Computed values

With DD-PBE0 on HSE06 geometries, we obtain for the Mg<sub>Si</sub>-O<sub>i</sub> complex in 4H-SiC (space group P6<sub>3</sub>mc, #186) (4H polytype, charge +1, spin 1/2, on the quasi-cubic site of Si, about C1 symmetry, nucleus: C with 3 Si at 1.82 to 1.83 Å and 1 Mg at 2.02 Å, 3.52 Å from the atom with the most spin) an isotropic ¹³C hyperfine coupling a of 7.77 MHz, an axial ¹³C hyperfine coupling b (A∥ = a + 2b) of 10.1 MHz and a net spin on the atom (in its Voronoi cell) of 0.099 electrons.
Calculations on the Mg<sub>C</sub>-N<sub>C</sub> complex in cubic diamond (C) (charge +1, spin 1, about C3v symmetry, nucleus: C with 4 C at 1.48 to 1.55 Å, 1.48 Å from the atom with the most spin, mean of 3 alike) with PBEsol on HSE06 geometries yield an isotropic ¹³C hyperfine coupling a of -5.27 MHz, an axial ¹³C hyperfine coupling b (A∥ = a + 2b) of 1.09 MHz and a net spin on the atom (in its Voronoi cell) of 0.010 electrons.